Computed values

With PBE0@PBE, we obtain for the (112̄0) surface of CuPt-ordered In₀.₅Ga₀.₅P in R3m (slab thickness = 4.1 Å) an electron affinity of 3.00 eV.

With HSE, we obtain for the (001) surface of monoclinic BiO₂Rb in C2/c (slab thickness = 7.6 Å) an electron affinity of 1.96 eV.

Calculations on the (010) surface of monoclinic NbO₅Ta in P2₁/m (slab thickness = 5.7 Å) with GGA-PBEsol yield an electron affinity of 3.74 eV.

Calculations on the (112̄0) surface of trigonal AlAs₃Ga₂ in P3m1 (slab thickness = 4.1 Å) with GGA-PBE yield an electron affinity of 3.64 eV.

Calculations on a two-dimensional crystal of monoclinic ordered HfSnS₁.₅Se₂.₅ in Cm (N = 2 layers) with rev-vdW-DF2 (remark: doubtful) yield an electron affinity of 5.33 eV.

With GGA-PBEsol, we obtain for the (001) surface of cubic FeSe₂ in Pa3̄ (slab thickness = 8.6 Å) (remark: doubtful) an electron affinity of 4.51 eV.

Calculations on the (010) surface of monoclinic COSSi₂ in Cc (slab thickness = 12.3 Å) with GGA-PBEsol yield an electron affinity of 4.11 eV.

Calculations on the (100) surface of orthorhombic AgBiCl₂S in Cmcm (slab thickness = 6.0 Å) with GGA-PBE yield an electron affinity of 4.39 eV.

With PBE+D3(BJ), we obtain for a two-dimensional crystal of rhombohedral GaSbSe₂Te in R3m (number of layers: 1) (remark: doubtful) an electron affinity of 4.30 eV.

Calculations on the (100) surface of Al2B3N5 in C2 (6.3 Å film) with HSE06@PBE yield an electron affinity of 1.92 eV.

Calculations on the (110) surface of chalcopyrite As₂GeZn in I4̄2d (slab thickness = 4.0 Å) with GGA-PBE yield an electron affinity of 4.33 eV. In the lab, As2GeZn (chalcopyrite, I-42d) shows an electron affinity of 4.2 eV.

Calculations on the (010) surface of monoclinic ordered Ge₀.₅Si₀.₅O₂ in Pc (slab thickness = 15.3 Å) with PBE0@PBE yield an electron affinity of 4.22 eV.

With rSCAN, we obtain for a two-dimensional crystal of 4H-S₂Sn in P6₃mc (N = 3 layers) an electron affinity of 5.32 eV. When S2Sn (P-3m1) is measured, the electron affinity is 4.16 eV (single crystal, 300 K, slight surface contamination, possible band bending, XPS and IPES).

With WC, we obtain for the (100) surface of In3Ga2As5 in Imm2 (8.4 Å film) an electron affinity of 3.84 eV.

With LDA, we obtain for the (101̄0) surface of B4 MgSe (slab thickness = 7.3 Å) an electron affinity of 3.77 eV.

Calculations on a two-dimensional crystal of rhombohedral Bi₂GeSe₄ in R3m (number of layers: 1) with rVV10 (remark: doubtful) yield an electron affinity of 4.96 eV.

With revTPSS, we obtain for a two-dimensional crystal of BiScSeTe₂ an electron affinity of 4.67 eV.

Calculations on the (001) surface of rutile-type CrO₂ (slab thickness = 5.8 Å) with r²SCAN yield an electron affinity of 5.71 eV.

Calculations on the (100) surface of In3P2As in Imm2 (8.4 Å film) with GGA-PBEsol yield an electron affinity of 4.00 eV.

With LDA, we obtain for the (010) surface of Cd2ZnSTe2 in Imm2 (4.3 Å film) an electron affinity of 3.96 eV.

With PBE+D3(BJ), we obtain for a sheet of GaTe in R3m (3 layers) (remark: doubtful) an electron affinity of 4.11 eV.

With LDA, we obtain for a neutral Te antisite on the Se site (Te_Se) (next to 1 Bi and 2 Sb) in a sheet of ordered BiSbSe₁.₅Te₁.₅ (20 atoms per supercell) (remark: doubtful) an electron affinity of 5.07 eV.

Calculations on the (112̄0) surface of rhombohedral ordered Mg₀.₅Cd₀.₅S in R3̄m (slab thickness = 11.4 Å) with r²SCAN yield an electron affinity of 4.03 eV.

With GGA-PBEsol, we obtain for the (101̄0) surface of trigonal Pb₃S₂Se in P3̄m1 (slab thickness = 11.0 Å) an electron affinity of 4.14 eV.